Computed values

The (100) facet of BaRhAgAs2 (barium rhodium silver arsenide) [I-4m2, no. 119] (6.7 Å thick layer) was studied in DFT (PBEsol), where its work function φ equals 3.54 eV.
Within DFT (PBEsol), a neutral vacancy on the N sublattice (next to 2 Ti and 4 Zr) in ordered Zr0.5Ti0.5N [P4/mmm, no. 123] (supercell size: 32 atoms) is found to have a DOS near EF (about ±0.4 eV) of 0.423 states/eV per atom.
Within DFT (PBEsol), the (11-20) surface of TiAl [P-6m2] (8.5 Å film) is found to have a DOS near EF (about ±0.2 eV) of 0.912 states/eV per atom.
Within rev-vdW-DF2, WSSe [Imm2, no. 44] is found to have a directionally averaged hole effective mass (harmonic mean) of 0.787 m₀.
Ca2Mg2CdO5 (calcium magnesium cadmium oxide) [Immm, no. 71] was studied in DFT (PBE), where its theoretical band-gap energy equals 2.20 eV.
The (001) facet of rock-salt GaN [Fm-3m, no. 225] (12.7 Å thick layer) was studied in HSE06@PBE, where its theoretical band-gap energy equals 1.19 eV. In experiments on bulk GaN (P63mc), the band gap is 3.44 eV (direct).
A Ga substitutional on Al in wurtzite AlN (sublattice concentration 1/18) was studied in PBE0@PBE, where its theoretical width of the largest electronic gap close to EF equals 6.030 eV and its theoretical energy separation between the highest filled and lowest empty states equals 6.030 eV. Measurements on undoped AlN (adamantine, P63mc) find a band gap of 6.2 eV (300 K).
Within DFT (PBEsol), the (100) facet of Mg6SiSnGe [Imm2, no. 44] (9.2 Å thick layer) is found to have an IP of 3.83 eV.
Within WC, HfMoO5 (hafnium molybdenum oxide) [Pm, no. 6] is found to have a theoretical band-gap energy of 0.60 eV.
The (11-20) surface of GeSi3 [P3m1] (5.8 Å film, hydrogen-capped) was studied in DFT (PBEsol), where its nucleus-to-nucleus film thickness excluding hydrogen atoms equals 3.880 Å and its shortest distance between non-H atoms equals 2.344 Å.
A two-dimensional (2D) nanosheet of ScHO2 [Cmc21, no. 36] (1 layer thick) was studied in PET-MAD-S 1.6+D3(BJ) (machine-learned potential), where its cleavage energy Ecl equals 0.91 J m-2.
A neutral interstitial Li atom in HfZrGe2O8 [I-4, no. 82] (relative to the pure elements, supercell of 24 atoms) was studied in DFT (r2SCAN), where its defect formation enthalpy ΔHf equals 1.70 eV.